First-principles data

Within ωB97X-D3(BJ), the homogeneous gas reaction in which W(CO)₅ oxidatively adds GeH₄ to afford WH(GeH₃)(CO)₅ (remark: a species has a lower, rearranged form) is found to have a change in entropy from reactants to products at 298 K and 1 bar of -127.3 J/(mol K) and a zero-point energy correction to the reaction enthalpy of 2.2 kJ/mol. A Zn atom (bonded to 4 O; to 5 O without the defect; 3.92 Å from the defect) at interstitial H (charge -1; as H on metal; nearest metals Ga at 1.9 Å, In at 1.9 Å, Ga at 3.0 Å, Ga at 3.2 Å and Ga at 3.3 Å) in amorphous multicomponent oxide with In, Ga and Zn cations in a mole ratio of 2:3:1 was studied in LAK on r²SCAN geometries (remark: such values missed their lab check; a learned potential made the glass; usually not the lowest form at this charge), where its ⁶⁷Zn quadrupole coupling C_Q (eQV_zz/h) equals -23.6 MHz. Within RPBE, Y segregant at the N-terminated Cu(111)/TiN(111) coincidence interface (solute coverage 1 atom per 0.66 nm², 4:3 coincidence cell, 30° rotation, TiN strained -2.4% and -2.4%) (remark: the same calculation in r2SCAN missed its lab check; an idealized interface, with no sites tried inside the TiN; may depend strongly on the coverage; the two sides sheared, so it depends on the coverage) is found to have an effect of solute on work of separation, per solute atom, Rice-Wang (positive = cohesion-enhancing, negative = embrittling), TiN-side fracture surface carrying the solute of -1.99 eV. An O atom (bonded to 1 In and 2 Zn; 1.97 Å from the defect) at interstitial H (charge +1; as a hydroxyl; nearest metals Zn at 2.4 Å, In at 2.5 Å, Zn at 2.5 Å, In at 2.9 Å and Zn at 3.1 Å) in amorphous indium zinc oxide with an atomic In:Zn ratio of 2:1 was studied in LAK on r²SCAN geometries (remark: such values missed their lab check; a learned potential made the glass), where its ¹⁷O quadrupole coupling C_Q (eQV_zz/h) equals 3.90 MHz. Si₂H₆* → 2 SiH₃* on mixed Ni/Si-terminated NiSi(111) with 8.6 CO/nm² preadsorbed (surface cell area 1.16 nm²) was studied in optB88-vdW//rev-vdW-DF2 (remark: the same calculation in rev-vdW-DF2 missed its lab check on clean surfaces' barriers; the surface itself rearranges; the saddle has no imaginary mode on a rigid slab; the layer rearranges into a higher form than its reference, and a lower one may exist; DFT didn't follow the whole path), where its E_TS − E_IS, with the adsorbed reactant as initial state equals 2.16 eV. The reaction Ge-Se + H2 → Ge-H + H-Se of one molecule with one Ge-Se bond in GeSe (amorphous) (for a representative 2.38 Å Ge–Se bond, attacked Ge coordinated by 2 Se and 2 Ge, leaving Se by 2 Ge, Ge–Se–Ge angle 105°) was studied in r²SCAN on r²SCAN+rVV10 geometries (remark: barely checked against measurements; a learned potential made the glass; other bonds change too; probably about 0.2 eV too low, to judge by coupled cluster on molecules), where its energy of the activated complex relative to the free gas and the bare glass equals 1.92 eV and its reaction barrier measured from the molecule's most stable state beside the bond equals 1.23 eV. a near-interface oxygen interstitial in a-HfO₂/ML-MoS₂ (3.7 Å deep in the a-HfO₂ layer measured from interface 2, with bonds to 1 Hf and 1 O when charged +1, and to 3 Hf when charged -2) was studied in HISS (remark: one site in one model; the defect moves or rebonds away from this site; not converged with the cell's size; its depth differs with its charge; the same calculation in HSE06 missed its lab check), where its defect effective U parameter centered on charge state 0 equals 2.29 eV and its defect effective U parameter centered on charge state -1 equals -1.40 eV. Ca on Al's site next to Ge on Al's site in α-Al2O3 (R-3c) (charge -1, spin 1/2, about C3 symmetry, nucleus: O with 2 Al at 1.82 to 1.84 Å, 1 Ge at 2.02 Å and 1 Ca at 2.29 Å, 2.02 Å from the atom with the most spin, mean of 3 alike) was studied in r²SCAN on HSE06 geometries (remark: this charge is never the stable one), where its ¹⁷O NQCC equals 3.89 MHz and its N↑ − N↓ in the atom's Voronoi cell equals 0.061 electrons. Within TASK on r²SCAN+rVV10 geometries, a shorted capacitor of polar (Pca21) Hf0.5Zr0.5O2 (111) between Ir(111) electrodes (6 cation planes thick, ordered alloy, fcc Ir strained to fit the film, abrupt single-domain model, polarization counted from cubic fluorite, with 1/2 O removed for each outermost cation at its top interface, polarized toward the top interface) (remark: not checked against measurements) is found to have an E_z in the film (+z along the out-of-plane polarization) of -1.0 MV/cm. Mg_B–V_N complex in free-standing monolayer h-BN was studied in hybrid DFT (HSE06) (remark: such values missed their lab check), where its transition level ε(0/+) measured from the VBM equals -0.12 eV, its (+1/0) transition level referenced to vacuum equals -6.69 eV, its acceptor ionization energy (-/0) equals 4.46 eV and its (0/-1) transition level referenced to vacuum equals -2.10 eV. Ta on Zr's site next to a vacancy of O in monoclinic ZrO2 (P21/c) (charge -1, on the O site with 4 Zr at 2.15 to 2.27 Å, atom: O with 1 Ta at 2.01 Å and 2 Zr at 2.05 to 2.10 Å, 2.0 Å from the defect) was studied in PBEsol ΔSCF on r²SCAN geometries (remark: such values missed their lab check), where its ΔE_B(O 1s) relative to the same site in the perfect lattice equals 0.19 eV and its ΔE_B(O 1s) relative to the perfect-crystal O site average equals -0.03 eV. Within r²SCAN on HSE06 geometries, a Cr dopant on an Al site (Cr_Al) in wurtzite aluminium nitride (charge +2, spin 1/2, about Cs symmetry, nucleus: Cr with 4 N at 1.79 to 1.81 Å, part of the defect and with the most spin) (remark: transition-metal guests' couplings missed their lab check; the orbital term is left out, and may be large; in a test radical the isotropic part was over 25% off the all-electron value) is found to have a b(⁵³Cr) (hyperfine convention A∥ = a_iso + 2b) of 22.2 MHz. diffusion of the pair of substitutional S and a vacancy on Al sites along the Σ5 (310)[001] symmetric tilt grain boundary in θ-CuAl2 was studied in RPBE (remark: not checked against measurements), where its defect segregation energy with respect to bulk CuAl₂ (negative = bound) equals -1.41 eV. Within r²SCAN molecular dynamics, one impact of a neutral 25 eV Ar atom on clean (-111) surface of monoclinic HfO₂ (at 55° polar incidence onto a 0 K slab, trajectory passing 1.80 Å from Hf 1.2 Å below the top and 1.58 Å from O 0.4 Å below the top, evaluated at the projectile's force maximum) (remark: one trajectory, not a mean) is found to have a F_projectile of 18.6 eV/Å, a nearest-neighbour projectile–O separation d_NN of 1.69 angstrom, a depth of the projectile relative to the highest host atom (positive below, negative above) of -0.54 angstrom and an E_kin of the projectile of 10.06 eV. Within HISS, a defect pair of a P dopant on a N site and a F interstitial (P_N–Fᵢ) in wurtzite gallium mononitride (net spin moment: 1 μB for charge +2, 0 μB for charge +1, metastable defect configuration for charge +1) (remark: it has rearranged away from the named sites; one charge is never the lowest (negative U); such values missed their lab check) is found to have an emission bandwidth at 0 K for electron capture by a center of charge +2 of 0.35 eV and a PL band width W(0 K) for hole capture by the +1 state of 0.42 eV. An O atom (bonded to 2 Ga and 1 Zn; 3.68 Å from the defect) at interstitial H (charge +1; as a hydroxyl; nearest metals Ga at 2.5 Å, Ga at 2.5 Å, Zn at 2.9 Å, In at 3.0 Å and In at 4.0 Å) in amorphous In-Ga-Zn oxide (In:Ga:Zn = 1:2:1) was studied in HSE06 on r²SCAN geometries (remark: such values missed their lab check; a learned potential made the glass; includes a lasting rearrangement of the glass), where its ¹⁷O quadrupole coupling C_Q (eQV_zz/h) equals 5.38 MHz.